Computed values

## wurtzite AlN (P63mc), Ca on Al's site, charge +1, spin 1, about Cs symmetry, nucleus: N with 4 Al at 1.85 to 1.90 Å, 2.82 Å from the atom with the most spin, mean of 2 alike
DD-PBE0 on HSE06 geometries results
isotropic ¹⁴N hyperfine coupling a: 1.56 MHz
axial ¹⁴N hyperfine coupling b (A∥ = a + 2b): 1.64 MHz
quadrupole coupling eQVzz/h of ¹⁴N: 0.16 MHz
net spin on the atom (in its Voronoi cell): 0.057 electrons

## hexagonal gallium mononitride, substitutional Pb on the Ga site, charge 0, spin 1/2, about C3v symmetry, nucleus: N with 3 Ga at 1.92 Å and 1 Pb at 2.25 Å, with the most spin
HSE06 results
isotropic ¹⁴N hyperfine coupling a: 58.4 MHz
axial ¹⁴N hyperfine coupling b (A∥ = a + 2b): 9.98 MHz
quadrupole coupling eQVzz/h of ¹⁴N: -0.06 MHz
net spin on the atom (in its Voronoi cell): 0.192 electrons
net s spin on the atom (in its PAW sphere): 0.021 electrons
net p spin on the atom (in its PAW sphere): 0.134 electrons

## zinc-blende boron nitride, pair made of substitutional C on the B site and substitutional Mg on the B site, charge +1, spin 1/2, about Cs symmetry, nucleus: N with 3 B at 1.52 to 1.53 Å and 1 Mg at 1.85 Å, with the most spin
PBEsol on HSE06 geometries results
isotropic ¹⁴N hyperfine coupling a: 9.53 MHz
axial ¹⁴N hyperfine coupling b (A∥ = a + 2b): 13.8 MHz
quadrupole coupling eQVzz/h of ¹⁴N: -0.93 MHz
net spin on the atom (in its Voronoi cell): 0.246 electrons

## bixbyite diindium trioxide (Ia-3, #206), pair made of substitutional N on the O site and substitutional Zn on the In site, charge +2, spin 1, on the In site with 6 O at a mean 2.19 Å, about C1 symmetry, nucleus: N with 1 O at 1.26 Å and 1 Zn at 2.21 Å, part of the defect and with the most spin
DD-PBE0 on HSE06 geometries results
isotropic ¹⁴N hyperfine coupling a: 18.4 MHz
axial ¹⁴N hyperfine coupling b (A∥ = a + 2b): -17.1 MHz
quadrupole coupling eQVzz/h of ¹⁴N: 1.89 MHz
net spin on the atom (in its Voronoi cell): 1.214 electrons

## ferroelectric orthorhombic hafnium(IV) oxide, pair made of substitutional Al on the Hf site and substitutional N on the O site, charge -1, spin 1/2, on the O site with 3 Hf at a mean 2.10 Å, about C1 symmetry, nucleus: N with 1 Al at 1.97 Å and 2 Hf at 2.22 to 2.23 Å, part of the defect and with the most spin
DD-PBE0 on HSE06 geometries results
remark: the electron may be partly the host's own
isotropic ¹⁴N hyperfine coupling a: 21.7 MHz
axial ¹⁴N hyperfine coupling b (A∥ = a + 2b): 37.8 MHz
quadrupole coupling eQVzz/h of ¹⁴N: 5.73 MHz
net spin on the atom (in its Voronoi cell): 0.861 electrons

## beta-trisilicon tetranitride (P63/m, #176), Rh interstitial, charge -2, spin 1/2, about C3h symmetry, nucleus: N with 3 Si at 1.73 to 1.78 Å and 1 Rh at 2.55 Å, 2.55 Å from the atom with the most spin, mean of 3 alike
PBEsol on HSE06 geometries results
remark: this charge is never the stable one
isotropic ¹⁴N hyperfine coupling a: 14.3 MHz
axial ¹⁴N hyperfine coupling b (A∥ = a + 2b): 2.66 MHz
quadrupole coupling eQVzz/h of ¹⁴N: -1.45 MHz
net spin on the atom (in its Voronoi cell): 0.055 electrons

## ordered Hf0.5Zr0.5O2 (Pc, #7), pair made of substitutional N on the O site and substitutional Si on the Hf site, polar orthorhombic phase, Hf and Zr in alternate (001) planes, charge 0, spin 1/2, on the O site with 2 Hf and 1 Zr at a mean 2.11 Å, about C1 symmetry, nucleus: N with 1 Si at 1.83 Å, 1 Hf at 2.25 Å and 1 Zr at 2.32 Å, part of the defect and with the most spin
HSE06 results
remark: this charge is never the stable one
isotropic ¹⁴N hyperfine coupling a: 25.8 MHz
axial ¹⁴N hyperfine coupling b (A∥ = a + 2b): 38.6 MHz
quadrupole coupling eQVzz/h of ¹⁴N: 4.91 MHz
field-gradient asymmetry η: 0.41
net spin on the atom (in its Voronoi cell): 0.849 electrons
net s spin on the atom (in its PAW sphere): 0.020 electrons

## sapphire (aluminum(III) oxide), pair made of substitutional Ge on the Al site and substitutional N on the O site, charge -1, spin 1/2, about C1 symmetry, nucleus: N with 1 Ge at 1.79 Å and 3 Al at 1.84 to 1.93 Å, part of the defect, 1.79 Å from the atom with the most spin
DD-PBE0 on HSE06 geometries results
remark: this charge is never the stable one
isotropic ¹⁴N hyperfine coupling a: 27.4 MHz
axial ¹⁴N hyperfine coupling b (A∥ = a + 2b): 5.61 MHz
quadrupole coupling eQVzz/h of ¹⁴N: 1.95 MHz
net spin on the atom (in its Voronoi cell): 0.097 electrons